DFT results

Q: What does hybrid DFT (HSE06) give for a Ge-for-Si substitution in α-trisilicon tetranitride (6c site, 4-fold coordinated by nitrogen, average site–N distance 1.74 Å) (remark: a charge may not be stable; a further charge may be stable; the carriers may be the host's own)?
A: The lowest stable net charge is -4 e.

Q: What does r2SCAN with HSE06 band edges give for a Mn-for-Ge substitution in quartz-type germanium(IV) oxide (remark: a further charge may be stable; this method missed its lab check)?
A: The lowest stable net charge is -1 e.

Task: estimate the DD-RSH-CAM result for interstitial P in ScAl₇N₈ (Cm) (ordered alloy) (remark: a lower state may be missing; the guest may have taken a host atom's site; a charge may not be stable; this method missed its lab check).
Answer: lowest stable net charge -3 e

Q: What does DD-RSH-CAM give for an Ir-for-Al substitution in Al₇BN₈ (Cm) (alloy with ordered site occupancy, 4b crystallographic site with 4 adjacent nitrogen atoms, 1.90 Å away on average)?
A: The lowest stable net charge is -4 e.

Q: What does DD-RSH-CAM give for a Ba-for-La substitution in hexagonal lanthanum sesquioxide (remark: a further charge may be stable; this method missed its lab check)?
A: The lowest stable net charge is -1 e.

Q: What does hybrid DFT (HSE06) give for interstitial Pd in zircon-type ZrSiO₄ (remark: a further charge may be stable; a lower state may be missing; a charge may not be stable; the carriers may be the host's own; this method missed its lab check)?
A: The lowest stable net charge is -3 e.

Task: estimate the r2SCAN with HSE06 band edges result for a Ru-for-Sn substitution in inverse spinel dizinc stannate (P4₁22) (remark: a charge may not be stable; a further charge may be stable).
Answer: lowest stable net charge -1 e

Task: estimate the DD-RSH-CAM result for a W-for-Al substitution in InAlP₂ (P4̄m2).
Answer: lowest stable net charge -1 e